DFT (PBEsol) run on Ta2Nb3Ru (space group Cmmm), (010) surface, 6.8 Å film finished: computed E_gap = 0.00 eV
r2SCAN meta-GGA run on (1 0 0)-oriented LaSc2Rh9 surface (space group #12), d_slab = 8.4 Å finished: computed E_gap = 0.00 eV
DFT (PBEsol) run on (1 0 0)-oriented BaCuSi surface (space group #129), d_slab = 8.3 Å finished: computed E_gap = 0.00 eV
HSE06 hybrid DFT run on SiGe (space group P21) finished: computed E_gap = 1.05 eV [measured: Si0.5Ge0.5 (alloy, amorphous): optical gap 1.45 eV (film, hydrogenated a-Si,Ge:H, about 50 at.% Ge, glow discharge, Tauc plot)]
HISS run on (1 0 0)-oriented Be3ZnO4 surface (space group #121), d_slab = 10.0 Å finished: computed E_gap = 2.55 eV
HSE06 hybrid DFT run on Cr4AlTe8 (space group F-43m), (001) surface, 11.1 Å film finished: computed E_gap = 0.00 eV
HSE06 hybrid DFT run on (10-10)-oriented NaLaSe2 surface (space group #166), d_slab = 12.5 Å finished: computed E_gap = 2.62 eV
v2-sregTM run on Te6As7P (space group Pm) finished: computed E_gap = 0.00 eV